alpha-aluminum(III) oxide [R3̄c, rhombohedral], F(O)-Zr(Al) pair, minimum-energy configuration at every charge state / DD-r2SCAN (remark: the supercell may bias an open shell's anisotropy; not checked against measurements) / lowest principal value of the elastic dipole (positive if it expands the crystal) (charge -1, Fermi level at the valence band top): 15.1 eV / middle principal value of the elastic dipole (positive if it expands the crystal) (charge -1, Fermi level at the valence band top): 28.0 eV / highest principal value of the elastic dipole (positive if it expands the crystal) (charge -1, Fermi level at the valence band top): 39.6 eV